formula & space group & system & functional & result \\
\hline
Pt7Au2Cd3 & P2/m & (10-1) surface & PBE & surface energy 1.06 J/m2 \\
K$_2$Zn$_2$Be$_2$Si$_3$O$_{11}$ & Imma & - & r²SCAN & formation energy -2.65 eV/atom \\
NbMnSb & F$\bar{4}$3m & - & r²SCAN & volume 18.8 Å³/atom \\
Li$_2$MgGeO$_4$ & Pmn2$_1$ & gap: HSE06, wavelength: 589, thickness: 500 & r²SCAN & calculated Kane energy of the transition across the least direct gap 2.69 eV \\